First-principles data

[derived from a search for surface states (r2SCAN)] CdBe2Se3 (Cmc21, No. 36) (remark: may differ on a face or cut of like energy): surface band gap as a percentage of the bulk gap at the semi-local level = 100 %
[derived from a search for surface states (r2SCAN+rVV10)] AgZn2InTe4 (I-4, No. 82): surface band gap as a percentage of the bulk gap at the semi-local level = 100 %
[derived from a search for surface states (r2SCAN+rVV10)] HgZn2Se3 (Cc, No. 9) (remark: may differ on a face or cut of like energy): surface band gap as a percentage of the bulk gap at the semi-local level = 97 %
[derived from a search for surface states (r2SCAN)] Cd3BeSe4 (I-42m, No. 121) (remark: may differ on a face or cut of like energy): surface band gap as a percentage of the bulk gap at the semi-local level = 100 %
[derived from a search for surface states (r2SCAN+rVV10)] Zn8Te7S (F-43m, No. 216): surface band gap as a percentage of the bulk gap at the semi-local level = 100 %
[derived from a search for surface states (r2SCAN+rVV10)] In2SiTe6 (C2/c, No. 15) (remark: may differ on a face or cut of like energy): surface band gap as a percentage of the bulk gap at the semi-local level = 100 %
[derived from a search for surface states (r2SCAN+rVV10)] sulvanite Cu3NbS4 (P-43m): surface band gap as a percentage of the bulk gap at the semi-local level = 88 %
[derived from a search for surface states (r2SCAN)] Cd7P10 (Fdd2, No. 43): surface band gap as a percentage of the bulk gap at the semi-local level = 97 %
[derived from a search for surface states (r2SCAN)] wurtz-stannite Ag2CdGeS4 (remark: may differ on a face or cut of like energy): surface band gap as a percentage of the bulk gap at the semi-local level = 100 %
[derived from a search for surface states (r2SCAN+rVV10)] CdZnTe2 (I-42d, No. 122) (remark: may differ on a face or cut of like energy): surface band gap as a percentage of the bulk gap at the semi-local level = 100 %
[derived from a search for surface states (r2SCAN+rVV10)] CdInPS (R3m, No. 160) (remark: may differ on a face or cut of like energy): surface band gap as a percentage of the bulk gap at the semi-local level = 95 %
[derived from a search for surface states (r2SCAN)] MgCd2ZnSe4 (I-4) (remark: may differ on a face or cut of like energy): surface band gap as a percentage of the bulk gap at the semi-local level = 100 %